Calculated properties

Crystal; Space group; System; Method; Remark; Ea,eff(V_Li, 300 °C), formation plus migration [eV]
Al₃Li; No. 221; Li-rich by 0.2 at.%; PBEsol + dilute-defect thermodynamics; "the same calculation in r2SCAN missed its lab check on diffusion in compounds; a lower path may exist"; 1.89